r2SCAN+rVV10 gives chromium antimony triselenide (CrSbSe$_3$) in Pnma a K/G of 1.64, a longitudinal wave speed c$_L$ of 3.60 km s⁻¹, a transverse speed of sound of 2.09 km s⁻¹, an average speed of sound of 2.32 km s⁻¹, a Debye temperature of 241 K and a minimum phonon thermal conductivity of 0.53 W/(m·K). DFT (r2SCAN) gives gallium orthoarsenate (GaAsO$_4$) in C222$_1$ a K/G of 0.89, a longitudinal wave speed c$_L$ of 3.45 km s⁻¹, a transverse speed of sound of 2.31 km s⁻¹, an average speed of sound of 2.53 km s⁻¹, a Debye temperature of 306 K and a minimum phonon thermal conductivity of 0.75 W/(m·K). DFT (r2SCAN) predicts that the Ba-Zn compound BaZn$_2$ in Imma (remark: metallic, and in good metals electrons carry most of the heat) has a K/G of 3.60, a longitudinal wave speed c$_L$ of 2.73 km s⁻¹, a transverse speed of sound of 1.23 km s⁻¹, an average speed of sound of 1.39 km s⁻¹, a Debye temperature of 140 K and a minimum phonon thermal conductivity of 0.33 W/(m·K). DFT (r2SCAN) gives the Nb-Mo-Rh compound Nb$_2$MoRh in P4/mmm (remark: metallic, and in good metals electrons carry most of the heat) a K/G of 2.89, a longitudinal wave speed c$_L$ of 5.85 km s⁻¹, a transverse speed of sound of 2.85 km s⁻¹, an average speed of sound of 3.20 km s⁻¹, a Debye temperature of 376 K and a minimum phonon thermal conductivity of 1.0 W/(m·K).